{"compound": "m-hafnium oxide", "system": "interstitial H complexed with interstitial H, charge +1, spin 1/2, about C1 symmetry, nucleus: Hf with 7 O at 2.03 to 2.28 Å, 3.55 Å from the atom with the most spin", "method": "hybrid DFT (HSE06)", "remark": "hardly checked against measurements for such a metal; this charge is never the stable one; the orbital term is left out, and may be large; the isotropic part lacks core polarization", "smallest-magnitude principal value of the ¹⁷⁷Hf hyperfine tensor [MHz]": 11.2, "principal component of A(¹⁷⁷Hf) with the second-largest magnitude [MHz]": 12.2, "¹⁷⁷Hf principal hyperfine coupling constant (largest in magnitude) [MHz]": 12.4}